Simulation summary

At the r²SCAN+rVV10 level, Bi4O5S [C2/m, No. 12] shows a D_calc of 8.98 g cm⁻³, a formation energy with respect to competing phases of 37 meV/atom and an atomisation energy per atom of 3.94 eV/atom. According to PBEsol+DMFT at 600 K with a fixed double counting, Co3Nb5 [Im-3m, No. 229] (double counting: fixed, bands: pbesol, kelvin: 600) has a magnetic-ion PDOS normalized to the total DOS at the poorer DMFT gap edge (0 when the gap is absent or determined by a wide band) of 0.00 %. At the vdW-DF-cx level, MoV2Se6 [P63/mmc, No. 194] shows a calculated band gap E_g of 0.00 eV. According to r2SCAN, SrGe4 [R-3m, No. 166] has a net magnetization of 0.00 Bohr magnetons per atom. At the PBEsol against the same mixture relaxed again level, AlCo9 [P4/m, No. 83] (compare: mixture) shows a PBEsol energy relative to the mixture of competing phases of 48 meV/atom. At the r2SCAN level, Hf2SiO6 [C2/c] shows a ΔH_f of -3.48 eV/atom. According to r2SCAN, PtZr4Si4 [P21/c, No. 14] has a D_calc of 7.06 g cm⁻³, a formation energy with respect to competing phases of 167 meV/atom, an atomisation energy per atom of 6.13 eV/atom and a Fermi-level density of states of 0.36 per eV per atom. At the r2SCAN level, RuTlO3 [R-3, No. 148] shows a modulus of rigidity of 20 GPa and a Young's modulus of elasticity of 49 GPa. At the r²SCAN+U level, Ti3Fe8O16 [Cmc21, No. 36] shows a D_calc of 4.71 g cm⁻³ and a formation energy with respect to competing phases of 61 meV/atom. According to r2SCAN, IrAl2O6 [P321, No. 150] has a net magnetization of 0.00 Bohr magnetons per atom. At the r2SCAN level, Zr5TiN2 [Pmma] shows a ΔH_f of -1.04 eV/atom. At the r²SCAN+U level, Fe4AgF14 [P21/c, No. 14] shows a calculated smallest direct band-gap energy E_g,dir of 0.75 eV.